Cd$_{5}$BeSSe$_{5}$ [P3m1] / DFT-r2SCAN / density 5.211 g/cm³ / mean distance to the nearest neighbour 2.535 Å / lattice constant a 4.189 Å / lattice constant c 20.93 Å / mean distance from the Be site to its 4 nearest neighbours 2.408 Å
PtN$_{2}$ [Pa$\bar{3}$] / HISS / calculated smallest direct gap 3.597 eV / hole mass (harmonic mean over directions) 0.305 m_e
BaMg2LaFe [Imma], Imma order / SCAN+rVV10 (remark: doubtful: it includes the strain energy of another functional's geometry) / energy relative to the P4/mmm order 46.83 meV/atom
C4H16Cl4FeN2 [P21/c], at 2 GPa / rVV10 (remark: without LO-TO splitting) / highest zone-center phonon frequency 3216 cm⁻¹
Sc$_{2}$InGaN$_{4}$ [Ima2], at 7.5 GPa / DFT-r2SCAN / calculated smallest direct gap 2.591 eV
YbHg$_{2}$P$_{2}$ [P$\bar{3}$m1] / MACE-MPA-0 (machine-learned potential) / formation energy -0.38 eV per atom
Hg$_{3}$ZnS$_{2}$Te$_{2}$ [P3m1], -1.2% biaxial strain in the (0001) plane / DFT-PBEsol / energy relative to the unstrained cell 2.332 meV/atom / mean in-plane stress, positive in tension -1.047 GPa
W2MoCo3 [Pmm2], at 3 GPa / MS-B86bl / density of states within about 0.2 eV of the Fermi level 1.097 states/eV per atom
HgZnTe$_{2}$ [P6$_{3}$mc] / DFT (LDA) / elastic constant C44 16.40 GPa / Poisson's ratio (Hill average) 0.332 / longitudinal speed of sound in a polycrystal 3.241 km/s / transverse speed of sound in a polycrystal 1.624 km/s / elastic Debye temperature 173.6 K
CH$_{8}$N$_{4}$O$_{4}$Se [P$\bar{1}$] / HSEsol / calculated band gap 5.94 eV
ZrPd2Co [P4/mmm] / DFT (LDA) / density of states within about 0.2 eV of the Fermi level 0.779 states/eV per atom / mean Fermi velocity 2.466 10⁵ m/s / spin polarisation near the Fermi level -69.63 % / largest spin moment on one atom 0.717 μB / magnetocrystalline anisotropy (positive for an easy axis) -0.023 meV/atom / magnetocrystalline anisotropy per volume (positive for an easy axis) -0.264 MJ/m³
PbMgAsO$_{4}$F [C2/c], on the lattice of CaMgAsO4F / DFT-HSE06 / calculated smallest direct gap 4.869 eV / hole mass (harmonic mean over directions) 1.580 m_e
NiAlSn [F-43m] / DFT-r2SCAN / bulk modulus 118 GPa
TeSe [P1] / AM05 / shear modulus (Hill average) 17.64 GPa / Young's modulus (Hill average) 42.63 GPa / Poisson's ratio (Hill average) 0.209 / longitudinal speed of sound in a polycrystal 2.823 km/s / transverse speed of sound in a polycrystal 1.712 km/s
MgZnO$_{2}$ [I$\bar{4}$2d], +1.5% biaxial strain in the (001) plane, other dimensions held / rigid-ion Morse (force field) / energy relative to the unstrained cell 4.481 meV/atom / mean in-plane stress, positive in tension 3.888 GPa
Ti2FePdAs2 [I-42d], at 2.5 GPa / DFT-HSE06 / volume 15.3 Å³ per atom